First-principles data

When tetragonal In6Ir (P4/mmm, No. 123) (at 4 GPa) is calculated with HISS (remark: without LO-TO splitting), the ω_max(Γ) is 182 1/cm.
We ran r2SCAN on Ta2HfW5 (Pmm2) and found that its λ is 0.955 and its mean free path of electrons at 300 K is 2.126 nm.